Simulation summary

[DFT (r2SCAN)] orthorhombic EuPtGa (space group Pnma): per-atom electron population of the occupied Ga(4s) states = 1.1, occupied Ga 4s band centre relative to EF = -6.52 eV, per-atom electron population of the occupied Ga(4p) states = 2.0, occupied Ga 4p band centre relative to EF = -2.87 eV
[DFT (r2SCAN)] tetragonal indium arsenate (InAsO4) (space group I4_1/amd): bulk modulus B0 = 152 GPa
[DFT (r2SCAN)] tetragonal TiMn2Co5 (space group I4/mmm): interband part of Im ε(ω) at a photon energy of 0.5 eV = 53, interband part of Im ε(ω) at a photon energy of 0.75 eV = 33, interband part of Im ε(ω) at a photon energy of 1 eV = 38, interband part of Im ε(ω) at a photon energy of 1.25 eV = 36, interband part of Im ε(ω) at a photon energy of 1.5 eV = 36, interband part of Im ε(ω) at a photon energy of 2 eV = 21
[DFT (r2SCAN)] orthorhombic Zr2Rh3Pd3 (space group Pmmm): Zr local moment = -0.04 μB